First-principles data

With PBE0-D3(BJ)/SMD//B3LYP-D4, we obtain for the oxidation by aqueous H<sub>2</sub>O<sub>2</sub> plus HF of the Si-Si back bond of SiF<sub>2</sub>-Si on an edge of an H-capped Si10 cluster ((100) model) (3 further explicit waters, etchant at 1 mol/L, its parts already together, multistep oxidation) (remark: this method missed its lab check; in ωB97M-V/SMD it lies below a neighboring minimum, so is no barrier from that side) a G(TS1) − G(separated reactants) for Si–O bond formation with H transfer at 25 °C of 42.1 kJ/mol. With PBE0-D3(BJ)/SMD//B3LYP-D4, we obtain for the aqueous cleavage of the Si-N bond of Si(SiH3)3-NHSiH3 (a cluster model of silicon-rich nitride) by water (3 further explicit waters, in pure water, associative path) (remark: this method missed its lab check; in ωB97M-V/SMD it lies below a neighboring minimum, so is no barrier from that side) a Gibbs energy change at 25 °C on going from the separated reactants to transition state 1 (Si-O formation accompanied by 2 H transfers) of 93.4 kJ/mol and a Gibbs free energy ΔG at 25 °C of the second transition state, in which the Si–N bond breaks and H is transferred, referenced to infinitely separated reactants of 88.6 kJ/mol.